Simulation summary

compound, symmetry, system, method, remark, result
"bilayer α-In2Se3-type In2Te3 with both fourfold sides at the interface, sliding from AcBbA BcCaB to AcBbA CaAbC stacking", -, "stacking listed bottom to top, anions in uppercase", optB86b-vdW, "not checked against measurements; a layer's own planes slip at some shifts, so it may keep its form only by symmetry; sensitive to the choice of valence shells; a change to the β form may be easier than sliding", barrier to relative in-plane translation of the layers 26.45 meV per unit cell; area-normalized sliding barrier 1.624 meV/Å²
Ni(111) (clean surface), -, "ordered monolayer of the phosphonic acid C12H24F3O3P (R-PO(OH)2 → RPO3H* + ½ H2, R = 12,12,12-trifluorododecyl)", rev-vdW-DF2, "not checked against measurements; a small difference, which magnifies errors", "ΔE per added molecule (3.21 → 3.85 molecules/nm², ΔE < 0 favorable) -1.6 eV; ΔE per added molecule (3.85 → 4.81 molecules/nm², ΔE < 0 favorable) -2.5 eV"
amorphous 2:3:1 indium-gallium-zinc oxide, -, "O atom (neighbours Ga at 1.92 Å (which has 4 O), Ga at 1.97 Å (5 O), Ga at 1.98 Å (4 O), In at 2.43 Å (6 O)), no defects, quench #6, broadening = 1 eV, energy calibrated to expt. ZnO peak", r2SCAN with a full core hole, not checked against measurements; a learned potential made the glass, "maximum cross-section σ_max of the 1st of 2 O K-edge absorption peaks 1.45 Mb; σ_peak (O K-edge, 2nd of 2 peaks) 0.95 Mb"
reaction Cu(acac)2(g) + SiH(CH3)3(g) → Cu(s) + Si(CH3)3(OC(CH3)(CHC(CH3)(O)))(g) + Hacac(g), -, "Hacac: acetylacetone (enol), acac: acetylacetonate", rev-vdW-DF2, "this method missed its lab check, putting depositions too far uphill", "electronic contribution to the reaction energy -1.54 eV; free energy change of the reaction at 200 °C, 1 bar of each gas -1.59 eV; free energy change of the reaction at 300 °C, 1 bar of each gas -1.61 eV; free energy change of the reaction at 400 °C, 1 bar of each gas -1.63 eV"
amorphous 5:1:6 indium-gallium-zinc oxide, -, "O atom (neighbours In at 2.08 Å (which has 5 O), In at 2.21 Å (5 O), Zn at 2.22 Å (6 O), In at 2.40 Å (5 O)), defect-free, melt-quenched sample 7", r2SCAN, not checked against measurements; a learned potential made the glass, initial-state O 1s core-level shift (CLS) from the mean O binding energy in the defect-free film 0.02 eV
amorphous InGaZnO4 (cooled at 270 K/ps), -, "O atom (neighbours Zn at 1.94 Å (which has 4 O), Ga at 1.95 Å (5 O), In at 2.15 Å (6 O), In at 2.24 Å (6 O)), defect-free, quenched sample 3, 1 eV broadening, energy scale calibrated to ZnO's measured peak", r2SCAN with a full core hole, such values missed their lab check; a learned potential made the glass, "O K-edge XANES onset energy at σ = 0.25 Mb 532.15 eV; spectral centroid Ec of the oxygen K-edge absorption in the range 528 to 548 eV 538.45 eV; E_peak (O K-edge XAS, peak 1 of 4) 534.9 eV; O K-edge XAS peak position (peak 2 of 4) 536.5 eV; energy of the 3rd of 4 peaks in the O K-edge XAS spectrum 539.8 eV; O K-edge XANES peak energy (peak 4 of 4) 542.9 eV"
gas-phase silyl group transfer between Al(CH3)2Cl and Si2Cl6 producing Al(SiCl3)(CH3)Cl and SiCl3CH3, -, -, ωB97M-V//ωB97X-D3(BJ), not checked against measurements, H(TS) − H(separated reactants) at 298 K on the singlet (S = 0) surface 99.3 kJ/mol
gas-phase ion-pair formation e⁻ + V(OH)(OEt)3 → V(OH)(OEt)2⁺ + OEt⁻ + e⁻, -, -, ωB97M-V//ωB97X-D3(BJ), not checked against measurements, thermodynamic threshold energy at 0 K 8.66 eV
RhAl, Pm-3m, K on Al's site, RPBE on r2SCAN geometries, not checked against measurements, solution energy of K relative to bulk K and bulk Al 5.58 eV
amorphous 4:1:1 indium-gallium-zinc oxide, -, "O atom (neighbours Ga at 1.80 Å (which has 4 O), Ga at 1.91 Å (5 O), In at 2.08 Å (5 O)), no defects, quench #6, broadening = 1 eV, energy calibrated to expt. ZnO peak", r2SCAN with a full core hole, such values missed their lab check; a learned potential made the glass, "O K-edge XANES onset energy at σ = 0.25 Mb 532.33 eV; spectral centroid Ec of the oxygen K-edge absorption in the range 528 to 548 eV 538.97 eV; E_peak (O K-edge XAS, peak 1 of 3) 534.5 eV; O K-edge XAS peak position (peak 2 of 3) 537.6 eV; energy of the 3rd of 3 peaks in the O K-edge XAS spectrum 539.5 eV"
a single Ag adatom at a B step (with a triangular microfacet) of Al(111), -, -, transition-state theory on RPBE with r2SCAN+rVV10's prefactor, "the same calculation in r2SCAN+rVV10 missed its lab check on barriers; only a scale, as the barrier is under 3 kT", terrace site-to-site jump frequency per path at 25 °C 1.2e+11 s⁻¹; terrace site-to-site jump frequency per path at 100 °C 1.9e+11 s⁻¹; terrace site-to-site jump frequency per path at 250 °C 3.4e+11 s⁻¹; terrace site-to-site jump frequency per path at 400 °C 4.7e+11 s⁻¹
ordered PbZr0.5Ti0.5O3, R3m, Pd_Ti defect, HSE06, -, "Pd–O nearest-neighbour bond length for charge 0 1.98 Å; distance of the Pd atom from the lattice site, charge 0 0.17 Å; Pd–O nearest-neighbour bond length for charge -1 2.01 Å; distance of the Pd atom from the lattice site, charge -1 0.14 Å; Pd–O nearest-neighbour bond length for charge -2 2.16 Å; distance of the Pd atom from the lattice site, charge -2 0.08 Å"
wurtzite Al0.67Sc0.33N with Hf on 8.33% of the cation sites and C on 8.33% of the anion sites, -, "stress-free, one quasi-random Al28Sc16Hf4C4N44 cell, single domain", HSE06, not checked against measurements, stiffness tensor element c11 299 GPa; stiffness tensor element c12 157 GPa; stiffness tensor element c13 134 GPa; stiffness tensor element c33 180 GPa; stiffness tensor element c44 112 GPa
alpha-aluminium oxide, -, "(C_O–Ga_Al) defect complex, charge 0, spin 1, about C1 symmetry, nucleus: O with 4 Al at 1.86 to 2.06 Å, 2.6 Å from the atom with the most spin", r2SCAN on HSE06 geometries, in a test radical the isotropic part was over 25% off the all-electron value, ¹⁷O A_iso -17.2 MHz; anisotropic part b of the ¹⁷O hyperfine interaction (A∥ = a_iso + 2b) -5.50 MHz
boron monoarsenide, F-43m, "N_As substitutional defect at a 90° Shockley partial with As core, Burgers vector 1/6⟨112⟩, line along ⟨110⟩, glide plane (111), core structure: glide set, with the double-period reconstruction, one defect per 13.5 Å of line", HSE06 on r2SCAN geometries, "the same calculation in r2SCAN missed its lab check in Si; includes the potential of a charged line, which depends on the cell", "segregation energy to the dislocation with EF at VBM + 0.13 eV, sign chosen so that positive means attraction 1.21 eV; segregation energy to the dislocation with EF at VBM + 0.89 eV, sign chosen so that positive means attraction 2.73 eV"
excess carbon atom in a-W36Si14N50, -, "one amorphous cell, bottleneck saddle of the minimum-barrier percolation path, N 1.29 Å, W 2.18 Å, W 2.28 Å nearby, zero-point energy excluded", RPBE on rescaled r2SCAN geometries, "not checked against measurements; the glass itself settled at a site, which makes this unsure; the glass itself settled at a saddle, which makes this unsure; a most stable site has a host atom moved to another place, and a lower one may have been missed; for H in metallic glasses such barriers are mostly above the measured ones; a learned potential made the glass", diffusion activation energy ED 2.81 eV
amorphous 1:1:2 indium-gallium-zinc oxide, -, "In atom (bonded to 5 O; 3.88 Å from the defect) at an O vacancy holding one H (charge -1; as H on metal; the missing O was bonded to 1 In, 1 Ga and 1 Zn; nearest metals Ga at 1.7 Å, In at 2.2 Å, Zn at 2.4 Å, Zn at 3.1 Å and Zn at 3.2 Å)", r2SCAN, "not checked against measurements; a learned potential made the glass; it may ionize in a larger cell; metals trap two of the electrons, and in HSE06 such forms are almost never as stable as charge +1; without the cell's charged background, about 0.2 eV higher per unit of positive charge; with the core hole its sign may differ", initial-state In 1s core-level shift (CLS) from the mean In binding energy in the defect-free film 0.26 eV; change in the atom's initial-state In 1s binding energy on introducing the defect 0.16 eV
"thermal ALD of Mo on Mo(111) from Mo(CO)6, then HCOOH", -, "doses: 10 Pa for 2 s then 100 Pa for 10 s, with 5 s purges", a mean-field microkinetic model on optB88-vdW//rev-vdW-DF2 (worse than guessing on published processes), "this model missed its lab check; the model has no sink for the precursor's carbon, so any that stays limits growth; saturation is unsure, as dense layers rebuild the surface; self-limited growth, with solid C favoured", net Mo GPC at 100 °C 3.1 atoms/nm²
the reaction Si2Cl6* → SiCl2SiCl3* + Cl* on Si-terminated PtSi(011) (axes b < a < c) precovered with 15.8 Si per nm², -, 1.58 nm² cell, harmonic transition-state theory on rev-vdW-DF2, "this method missed its lab check on clean surfaces' barriers; the search may have missed a lower arrangement of the layer; DFT didn't follow the whole path; may be too fast, as any rise to the separated fragments isn't counted", log10 of the rate constant of the forward reaction in s⁻¹ at 200 °C 7.2; log10 of the rate constant of the forward reaction in s⁻¹ at 300 °C 8.0; log10 of the rate constant of the forward reaction in s⁻¹ at 400 °C 8.6; log₁₀ of the surface reaction probability per collision from the gas phase at 300 °C -4.2
BN, F-43m, "Co on B's site, charge 0, spin 1, about Cs symmetry, nucleus: Co with 4 N at 1.77 to 1.79 Å, part of the defect and with the most spin", DD-PBE0 on HSE06 geometries, "not checked against measurements; the sign means little, as η is near 1", quadrupolar coupling constant CQ of ⁵⁹Co -51.4 MHz
a shorted capacitor of wurtzite Ga0.67Sc0.33N (0001) between N-ended ZrN(111) electrodes, -, "8 cation planes thick, ordered alloy with zigzag chains of the rarer cation, rock-salt ZrN strained to fit the film, abrupt single-domain model, at the interface that the polarization points away from", r2SCAN+rVV10, not checked against measurements; an electrode reconstructed, number of contacts per unit area between film Sc and electrode Zr atoms 7.0 per nm²; smallest interatomic separation between film-side Sc and electrode-side Zr 3.42 Å; interatomic distance averaged over Sc(film)···Zr(electrode) contacts 3.42 Å
elementary step AlCl3* → AlCl2* + Cl* on the Al/Sc-terminated Al3Sc(111) surface precovered by 2.5 Me-amd nm⁻², -, "2.03 nm² cell, Me-amd: N,N'-dimethylacetamidinate", RPBE//rev-vdW-DF2, "the layer rearranges into a higher form than its reference, and a lower one may exist; the saddle has no imaginary mode on a rigid slab; the reactant is unbound in this method, so this means little; the top lies below the separated reactants or products", forward activation barrier from the adsorbed reactant -0.50 eV
reaction MoBr* → Mo* + Br* on Mo/Si-terminated tetragonal MoSi2(110), -, -, RPBE//rev-vdW-DF2, this method puts whole depositions too far uphill, reaction energy at infinite separation of the adsorbed species 0.83 eV
alpha-quartz silicon(IV) oxide, -, Sn_Si defect, DD-RSH-CAM, the host's gap may be too wide, (+/0) level relative to the valence band maximum 1.88 eV; (+/0) level's depth below the conduction band minimum 9.08 eV; (0/2-) level relative to the valence band maximum 8.46 eV; (0/2-) level's depth below the conduction band minimum 2.50 eV